Compound & Symmetry & System & Functional & Remark & Result \\
\hline
As1 Ga1 In5 P2 Sb3 & Pm & - & PBEsol & - & density 5.408 g/cc; mean nearest-neighbor separation 2.606 Å; unit-cell edge length a 7.574 Å; length of lattice vector b 4.342 Å; cell length c 10.70 Å; conventional-cell β 90.08 degrees \\
BiSbTe3 & - & neutral Te-on-Sb antisite in a sheet, 20-atom cell & r²SCAN+rVV10 & doubtful & total spin magnetic moment of the cell 0.333 Bohr magnetons; largest single-site spin moment (m$_{max}$) 0.103 Bohr magnetons \\
AgTaS3 & Cmcm & (110) surface, 13.0 Å film & PBEsol & - & density of states within about 0.2 eV of the Fermi energy 0.057 states/eV per atom \\
N2 Si1 Zn1 & P3m1 & Bi substituting for Si, biaxially strained by +1.2% in the ordered crystal's own (0001) plane, 1 out of 9 & PBE & - & substitutional energy 4.1 eV \\
PdTe (palladium telluride) & P4$_{2}$/m & neutral Te-on-Pd antisite defect (site 2 of 3), cell size N$_{atoms}$ = 32 & PBEsol & - & average displacement of first-nearest-neighbor atoms away from the defect site 0.321 Å; maximum displacement of a host atom from its unrelaxed position 0.323 Å \\
ZrNbW2N4 & Pmm2 & neutral H interstitial, 32-atom cell & r²SCAN & doubtful & density of states within about 0.4 eV of the Fermi energy 0.283 states/eV per atom \\
MoB$_{4}$ (molybdenum boride) & Immm & (110) face, thickness t = 7.6 Å & PBEsol & - & surface energy σ 2.3 J/m² \\
Ga$_{3}$AlIn$_{2}$N$_{6}$ (gallium aluminum indium nitride) & P31m & (10$\bar{1}$0) face, thickness t = 9.9 Å & HSE06@PBE & - & IP 6.3 eV \\